Simulation summary

Compound & Case & Method & Remark & Result \\
\hline
the aqueous cleavage of the Si-N bond of Si(NHSiH3)(NH2)2-NHSiH3 (a cluster model of silicon nitride) by HF2⁻ with NH4⁺ & 3 further explicit waters, etchant at 1 mol/L, its parts already together, associative path & LC-ωPBE-D3(BJ)/SMD//B3LYP-D4 & this method missed its lab check; the change with temperature is unreliable; probably overstates the barrier, as another protonated group would leave first; ωB97M-V's Si-N barriers are far below those from measured etch rates & log10 of the Eyring rate per bond in s⁻¹ (80 °C, 1 mol/L of preassociated etchant) 5.4 \\
gas-phase oxidative addition Rh(EtCp) + HF → RhH(EtCp)F & - & ωB97M-V//ωB97X-D3(BJ) & this method missed its lab check on transition metals' reaction enthalpies & reaction enthalpy at 298 K -110.0 kJ/mol; Gibbs energy of reaction at 100 °C and 1 bar -51.1 kJ/mol; Gibbs energy of reaction at 200 °C and 1 bar -35.0 kJ/mol; Gibbs energy of reaction at 300 °C and 1 bar -18.9 kJ/mol; Gibbs energy of reaction at 400 °C and 1 bar -2.9 kJ/mol \\